CrCl2 (Pnnm)
functional: optB86b-vdW
local spin moment on Cr: 3.30 μB
experimental value: ordered moment = 3.86 μB (distorted rutile, for Cr)

Cr₂O₈Sr₃ (R3̄m, rhombohedral)
functional: PBE+D3
local spin moment on Cr: 0.72 μB

anti-NiAs-type CrH
functional: r2SCAN+D3
local spin moment on Cr: 2.23 μB

Cr₃Ir (Pm3̄n, cubic)
functional: DFT (PBEsol)
local spin moment on Cr: 0.00 μB

CrO₄Y (I4₁/amd, tetragonal)
functional: optB86b-vdW
local spin moment on Cr: 0.74 μB

spinel Cr₂S₄Zn
functional: hybrid DFT (HSE06)
local spin moment on Cr: 2.84 μB

TlCr5Se8 (C2/m)
functional: B3LYP
local spin moment on Cr: 3.02 μB

A15 Cr₃Ga
functional: RPBE
local spin moment on Cr: 0.00 μB

Cr₂N (P3̄1m, trigonal)
functional: DFT (PBEsol)
local spin moment on Cr: 0.00 μB

spinel CdCr₂O₄ (Fd3̄m, cubic)
functional: PBE+U
local spin moment on Cr: 2.52 μB

CrF₃ (R3̄c, rhombohedral)
functional: MS2
local spin moment on Cr: 2.35 μB
experimental value: ordered moment = 3 μB (rhombohedral VF3 type, for Cr, neutron diffraction)

Cr5Si3 (I4/mcm)
functional: HSEsol
local spin moment on Cr: 3.10 μB
local spin moment on Si: 0.02 μB